Computed values

formula; system; method; total outer-water charge (IAO) [e]
[Zr(NO2)(OH)3(H2O)2] (solvent: water); "octahedral, singlet, ligand bound by 1 O; ligand, in any protonation state: nitrite"; ωB97M-V/SMD//B3LYP-D4 with 12 explicit outer waters; 0.17
[Cd(NO3)2(H2O)4] (solvent: water); "pentagonal bipyramidal, singlet, ligand bound by 3 O; ligand, in any protonation state: nitrate"; ωB97M-V/SMD//B3LYP-D4 with 12 explicit outer waters; 0.22
aqueous [Ga(CH3N5)(OH)2(H2O)3]⁺; "octahedral, singlet, ligand bound by 1 ring N, protonated at ring N; ligand, in any protonation state: 5-aminotetrazolate"; ωB97M-V/SMD//B3LYP-D4 with 12 explicit outer waters; 0.24
aqueous [Si(H2SiO4)(H3SiO4)(OH)2]⁻; "tetrahedral, singlet, ligand bound by 2 O, protonated at O ×5; ligand, in any protonation state: silicate"; ωB97M-V/SMD//B3LYP-D4 with 12 explicit outer waters; -0.01